First-principles data

According to HISS, the (010) YZr<sub>2</sub>Ga surface (space group Cmcm) (10.3 Å film) (remark: doubtful: it includes the strain energy of another functional's geometry) has a surface energy of 0.87 J/m².
According to r²SCAN+SOC, the (110) surface of TaAs2 (space group I4/mmm) (9.6 Å film) (remark: doubtful: it includes the strain energy of another functional's geometry) has a surface energy of 0.62 J/m².
According to HSE06, the (101) Ti<sub>4</sub>TaRu<sub>5</sub> surface (space group P4/mmm) (12.0 Å film) (remark: doubtful: it includes the strain energy of another functional's geometry) has a surface energy of 3.13 J/m².
At the mBEEF level, the (110) GaSn<sub>2</sub>Bi surface (space group I-42d) (4.5 Å film) (remark: doubtful: it includes the strain energy of another functional's geometry) shows a surface energy of 0.43 J/m².
According to N12, the (001) Hf<sub>2</sub>Pt<sub>3</sub> surface (space group I4/mmm) (7.3 Å film) (remark: doubtful: it includes the strain energy of another functional's geometry) has a surface energy of 2.15 J/m².
According to SevenNet-l3i5 (machine-learned potential), the (010) surface of Ca2Fe2Ge2N (space group C2/m) (3.9 Å film) has a surface energy of 0.97 J/m².
According to HSE12s, the (311) Po surface (space group Pm-3m) (11.9 Å film) (remark: doubtful: it includes the strain energy of another functional's geometry) has a surface energy of 0.23 J/m².
At the PBEsol level, the (110) Zr<sub>5</sub>Fe<sub>4</sub>Co surface (space group P4/mmm) (8.8 Å film) shows a surface energy of 2.09 J/m².
According to PBEsol, the (11-20) surface of Sc2InSe (space group R-3m) (5.4 Å film) has a surface energy of 1.12 J/m².
At the PBEsol level, the (010) surface of Cs2BaI4 (space group C2/m) (12.7 Å film) shows a surface energy of 0.22 J/m².
According to PET-MAD-S 1.6+D3(BJ) (machine-learned potential), the (101) surface of SrBe2P2 (space group I4/mmm) (10.5 Å film) has a surface energy of 1.08 J/m².
At the r²SCAN level, the (11-20) CsZnInCl<sub>6</sub> surface (space group P312) (12.9 Å film) shows a surface energy of 0.12 J/m².
According to HSE06, the (001) Hf<sub>2</sub>PtAu surface (space group P2<sub>1</sub>/m) (12.6 Å film) (remark: doubtful: it includes the strain energy of another functional's geometry) has a surface energy of 1.74 J/m².
According to HSE06, the (110) Ti<sub>2</sub>MoSb surface (space group P4/mmm) (12.0 Å film) (remark: doubtful: it includes the strain energy of another functional's geometry) has a surface energy of 1.47 J/m².
At the HSE06 level, the (100) surface of Ta8Sn (space group I4/mmm) (4.9 Å film) (remark: doubtful: it includes the strain energy of another functional's geometry) shows a surface energy of 3.15 J/m².
At the r²SCAN level, the (10-10) AgAlSe<sub>2</sub> surface (space group R-3m) (5.4 Å film) shows a surface energy of 0.77 J/m².
According to vdW-DF-cx, the (110) BaLa<sub>3</sub> surface (space group P4/mmm) (13.1 Å film) (remark: doubtful: it includes the strain energy of another functional's geometry) has a surface energy of 0.90 J/m².
According to r²SCAN, the (110) MgHfIr<sub>2</sub> surface (space group Fm-3m) (8.9 Å film) has a surface energy of 2.26 J/m².
At the PET-OMat-S (machine-learned potential) level, the (110) Cr<sub>4</sub>SnS<sub>8</sub> surface (space group F-43m) (10.6 Å film) shows a surface energy of 0.69 J/m².
According to MACE-MPA-0 (machine-learned potential), the (010) ScZr<sub>5</sub>Rh<sub>6</sub> surface (space group Cmmm) (20.7 Å film) has a surface energy of 1.42 J/m².
According to EAM (force field), the (101) Co<sub>3</sub>Pt<sub>2</sub>Al surface (space group P4/mmm) (10.4 Å film) has a surface energy of 2.33 J/m².
According to mBEEF, the (10-10) LaAg<sub>3</sub>Sb<sub>2</sub> surface (space group P-3m1) (16.0 Å film) (remark: doubtful: it includes the strain energy of another functional's geometry) has a surface energy of 0.68 J/m².
According to PBEsol, the (10-10) Cd<sub>6</sub>SSe<sub>5</sub> surface (space group P31m) (12.8 Å film) has a surface energy of 0.31 J/m².
At the HSE06 level, the (010) surface of Mg8Au3Sn2 (space group Cmmm) (13.7 Å film) (remark: doubtful: it includes the strain energy of another functional's geometry) shows a surface energy of 0.84 J/m².